Computed values

Compound & Symmetry & expt. & Theory & Heat of formation [eV/atom] \\
\hline
51R-SiC & R3m & SiC (cubic, beta, F-43m): formation enthalpy = -65.3 kJ/mol, or -0.338 eV/atom (298.15 K) & DFT (PBEsol) & -0.27 \\